First-principles data

2H-AlN, oxygen incorporated on the nitrogen sublattice adjacent to titanium incorporated on the aluminum sublattice, charge +1, spin 1/2, about Cs symmetry, nucleus: Al with 4 N at 1.87 to 1.90 Å, 3.16 Å from the atom with the most spin, mean of 2 alike
functional: DD-PBE0 on HSE06 geometries
quadrupole coupling eQVzz/h of ²⁷Al: -2.19 MHz
net spin on the atom (in its Voronoi cell): 0.004 electrons

wurtzite Zn₀.₆₇Mg₀.₃₃O with 8.33% of the anions replaced by S, stress-free, one quasi-random Zn32Mg16O44S4 cell
functional: r2SCAN
remark: not checked against measurements
lattice constant a: 3.291 Å
lattice constant c: 5.260 Å

bare, unpassivated NiSi(010) (space group No. 62, Pnma setting, b shortest), intact adsorbed CF3, coverage 0.89 per nm²
functional: r²SCAN on r²SCAN+rVV10 geometries
remark: the thin slab distorts; the surface is metastable, as it has a lower form; at best metastable, as a reacted form is lower
work function with the adsorbate: 5.09 eV

amorphous InZnO_x (In/Zn = 1/2), Zn atom (bonded to 4 O and 1 H; to 4 O without the defect; 1.69 Å from the defect) at interstitial H (charge -1; as H on metal; nearest metals Zn at 1.6 Å, Zn at 1.7 Å, Zn at 3.2 Å, Zn at 3.2 Å and Zn at 3.2 Å)
functional: r2SCAN
remark: not checked against measurements; a learned potential made the glass; usually not the lowest form at this charge; without the cell's charged background, about 0.2 eV higher per unit of positive charge; with the core hole its sign may differ
initial-state Zn 1s binding-energy shift (relative to its element's mean in the defect-free film): 0.17 eV
initial-state Zn 1s binding-energy shift (relative to the same atom without the defect): 0.00 eV

aqueous Si(CH3)2-O in the ring Si(CH3)2O(SiH2O)3, before any attack on the bond shown by the dash
functional: B3LYP-D4/C-PCM
Si-O distance (bond to the leaving group): 1.656 Å

ZrO₂:Al (monoclinic P21/c, 6.25 cat.% Al, compensating V_O at 1.56% of O sites, dopants sequentially filling adjacent cation planes ⊥ polar-phase c axis), stress-free, Zr30Al2O63 cell
functional: r2SCAN
remark: not checked against measurements
calculated band gap (counting any defect levels): 4.23 eV

aqueous cleavage of the Si-O bond of Si(OSi(OH)3)F2-OSi(OH)3 (a cluster model of SiO2) by HF2⁻, 3 further explicit waters, etchant at 1 mol/L, associative path
functional: ωB97M-V/C-PCM//B3LYP-D4
remark: this method missed its lab check; the change with temperature is unreliable
log10 of the Eyring rate per bond in s⁻¹ (80 °C, 1 mol/L of etchant): 7.5

t-phase Hf₀.₇₅Zr₀.₂₅O₂ (P42/nmc) with 6.25% Ca (cation-site basis) and 3.12% compensating O vacancies (O-site basis), stress-free, one quasi-random Hf23Zr7Ca2O62 cell
functional: r²SCAN+rVV10
remark: this method missed its lab check; the tetragonal cell is distorted, and is tetragonal only on average
energy relative to the polar Pca21 phase: -15.5 meV per formula unit

silicon-assisted abstraction RhF₆* + Si* → RhF₅* + SiF* on Rh(111) precovered with 9.9 Si per nm², 1.01 nm² cell
functional: harmonic transition-state theory on optB88-vdW//rev-vdW-DF2
remark: the same calculation in rev-vdW-DF2 missed its lab check on clean surfaces' barriers; an adsorbed state may be short-lived; it may split as it lands; the surface itself rearranges; only an estimate, as no saddle converged; may be too fast, as any rise to the separated fragments isn't counted
log10 of the forward rate constant in s⁻¹ (200 °C, per site at unit coverages): 5.9
log10 of the forward rate constant in s⁻¹ (300 °C, per site at unit coverages): 7.0
log10 of the forward rate constant in s⁻¹ (400 °C, per site at unit coverages): 7.9

the reaction N2O* → NO* + N* on Ru(0001) precovered with 5.9 CH3 per nm², 1.02 nm² cell
functional: optB88-vdW//rev-vdW-DF2
remark: not checked against measurements
reaction energy (each species adsorbed separately): -2.02 eV

NbSi₂ (space group P6₂22), hafnium diffusion via vacancies, on Nb's site, paired with a vacancy of Nb
functional: optB86b-vdW on r²SCAN geometries
remark: not checked against measurements; an upper bound; activation energies built on it missed their lab check
migration barrier (along [001]): 4.74 eV
upper bound on the migration barrier (in all three dimensions): 4.99 eV
top of the highest hop in which the guest moves (above the lowest guest-vacancy pair): 4.05 eV

amorphous In-Ga-Zn-O (In:Ga:Zn = 1:1:2), O atom (bonded to 1 In, 1 Ga and 2 Zn; 3.23 Å from the defect) at interstitial H (charge +1; as a hydroxyl; nearest metals Zn at 2.4 Å, Zn at 2.6 Å, Zn at 2.8 Å, Ga at 2.9 Å and In at 3.0 Å)
functional: HSE06 on r²SCAN geometries
remark: such values missed their lab check; a learned potential made the glass; includes a lasting rearrangement of the glass
quadrupole coupling C_Q of ¹⁷O: 4.29 MHz

monoclinic ZrO₂, carbon incorporated on the oxygen sublattice adjacent to hafnium incorporated on the zirconium sublattice, charge +3, spin 1/2, on the O site with 3 Zr at a mean 2.09 Å, about C1 symmetry, nucleus: Zr with 7 O at 2.09 to 2.23 Å, 2.92 Å from the atom with the most spin
functional: PBEsol on HSE06 geometries
remark: the isotropic part is numerically unsure by about 3 MHz; the isotropic part lacks core polarization
isotropic ⁹¹Zr hyperfine coupling a: -8.37 MHz

bixbyite In₂O₃ (space group Ia3̄), nitrogen incorporated on the oxygen sublattice adjacent to nitrogen incorporated on the oxygen sublattice, charge +2, spin 1, about C2 symmetry, nucleus: In with 4 O at 2.10 to 2.14 Å and 2 N at 2.25 Å, 2.25 Å from the atom with the most spin
functional: HSE06
remark: the isotropic part lacks core polarization
principal ¹¹⁵In hyperfine value (smallest in size): -123 MHz
principal ¹¹⁵In hyperfine value (middle in size): -151 MHz
principal ¹¹⁵In hyperfine value (largest in size): -158 MHz

amorphous InGaO_x (In/Ga = 3/1), O atom (bonded to 3 In; 2.96 Å from the defect) at an O vacancy with one H 3.6 Å away (charge -1; as H on metal; the missing O was bonded to 3 In and 1 Ga; the metals nearest to the vacant site are Ga at 1.3 Å, In at 1.7 Å, In at 2.6 Å, In at 2.6 Å and In at 3.7 Å)
functional: HSE06 on r²SCAN geometries
remark: such values missed their lab check; a learned potential made the glass; metals trap two of the electrons, and in HSE06 such forms are almost never as stable as charge +1
quadrupole coupling C_Q of ¹⁷O: 5.02 MHz

amorphous In-Ga-Zn-O (In:Ga:Zn = 2:1:1), O atom (neighbours Ga at 1.98 Å (which has 3 O), In at 2.17 Å (5 O), Zn at 2.17 Å (3 O), In at 2.21 Å (6 O); 2.8 Å from the defect) at an O vacancy with one H 3.4 Å away (charge 0; as H on metal; the missing O was bonded to 3 In and 1 Zn; the metals nearest to the vacant site are Ga at 1.7 Å, In at 1.8 Å, In at 2.3 Å, Zn at 2.9 Å and In at 3.6 Å)
functional: LAK on r²SCAN geometries
remark: a learned potential made the glass; this form is never the stable one in HSE06
net s spin on the atom (in its PAW sphere): 0.009 electrons
net p spin on the atom (in its PAW sphere): 0.062 electrons

reduced-density amorphous InGaZnO₄ (ρ = 5.53 g cm⁻³), metal with the most spin at an O vacancy holding one H (charge 0; with one electron trapped on metals)
functional: r2SCAN
remark: not checked against measurements; a learned potential made the glass; this method's Ga and In couplings were 30 to 70% too small in two measured radicals; the isotropic part lacks core polarization; such forms are almost never the stable ones; most sites may ionize in a larger cell; some sites aren't minima in HSE06
isotropic ¹¹⁵In hyperfine coupling (mean over 21 sites where that is In): 4765 MHz
isotropic ¹¹⁵In hyperfine coupling (lowest of 21 sites where that is In): 2484 MHz
isotropic ¹¹⁵In hyperfine coupling (highest of 21 sites where that is In): 8593 MHz
scatter (1σ) of the isotropic ¹¹⁵In hyperfine coupling (over 21 sites where that is In): 1565 MHz
isotropic ¹¹⁵In hyperfine coupling (mean over the 8 sites where it's bonded to 4 O): 4424 MHz

dissociation of adsorbed RuCl₄ into adsorbed RuCl₃ and adsorbed Cl on the Al-terminated (100) surface of RuAl precovered with 5.6 Cl per nm², 1.07 nm² cell
functional: rev-vdW-DF2
remark: this method missed its lab check on clean surfaces' barriers; the barrier may be too high, as the path starts above the reactants' lowest state; the layer rearranges into a higher form than its reference, and a lower one may exist; the search may have missed a lower arrangement of the layer
activation barrier from the adsorbed reactant: 0.91 eV
energy of the transition state relative to the gas-phase reactant: -4.00 eV
energy of the transition state less that on the clean surface, both relative to the gas: 2.31 eV

TiO₂ (space group P4₂/mnm), rutile-type structure, in tension along [001], other stresses relaxed
functional: r2SCAN
distance between the Ti-O neighbours that the load stretches most (at 0% tensile strain): 1.947 Å

a-La₂Si₂O₇, reaction La-O + H2S → La-SH + H-O of one molecule with one La-O bond, at one 2.43 Å bond picked as typical, with the attacked La bonded to 6 O, and the leaving O to 1 Si and 2 La at angles of 116° and 136° to the bond
functional: r²SCAN+rVV10
remark: this method missed its lab check on reaction energies; a learned potential made the glass; other bonds change too; the search is unsure in glasses with a metal; the attacked bond doesn't fully break
reaction energy (from the free gas and the empty glass, negative if favourable): 1.24 eV

zinc-blende InP (space group F4̄3m), sulfur incorporated on the phosphorus sublattice adjacent to a vacancy on the indium sublattice, charge 0, spin 1, about Cs symmetry, nucleus: P with 3 In at 2.52 to 2.53 Å, 3.99 Å from the atom with the most spin
functional: HSE06
remark: the ground state is unsure
net spin on the atom (in its Voronoi cell): 0.063 electrons
net s spin on the atom (in its PAW sphere): 0.011 electrons
net p spin on the atom (in its PAW sphere): 0.030 electrons

amorphous Ga-Zn oxide (Ga:Zn = 5:1), Ga atom (bonded to 5 O at 1.86 to 2.08 Å), defect-free, quenched sample 5
functional: r2SCAN
remark: such values missed their lab check; a learned potential made the glass
quadrupole coupling C_Q of ⁷¹Ga: -19.2 MHz
field-gradient asymmetry η: 0.63

product complex of the gas-phase reaction Ru(C2H5)Cp(CO)2 + Si(OH)3(Si(OH)3) → Ru(Si(OH)3)Cp(CO)2 + Si(OH)3(CH2CH3), singlet; second reactant: a molecular model of an oxygen vacancy, which is an Si-Si bond; surface modeled: silica
functional: ωB97M-V//ωB97X-D3(BJ)
remark: not checked against measurements
enthalpy at 298 K relative to the separated reactants: -215.3 kJ/mol

Ti2AlN (space group P63/mmc), Ca migration by the vacancy mechanism, on Al's site, paired with a vacancy of Al
functional: optB86b-vdW on r²SCAN geometries
remark: not checked against measurements
solute-vacancy binding energy (positive if they attract): 0.17 eV